First-principles data

formula	case	theory	remark	result
Nb_4 cluster on the clean wurtzite ZnO(10-10) surface	minimum-energy configuration found, non-reacted with the surface	DFT-PBEsol	the same calculation in r2SCAN+rVV10 missed its lab check; rests on an intact structure that is metastable against reacting with the surface; the program warned about an electronic state; the flat form isn't level	cluster binding energy per atom with respect to atoms in vacuum (> 0 if bound) 5.62 eV
Si on C's site near the interface of nitrided SiO2 on the polar faces of 4H-SiC	0.7 Å into the 4H-SiC from interface 1, the Si face, (0001), of 4H-SiC against nitrided SiO2, at a site bonded to 4 Si	DFT-HSE06	one site in one model; this method missed its lab check	a_iso (29Si, atom with the most spin, q = +1) -543.4 MHz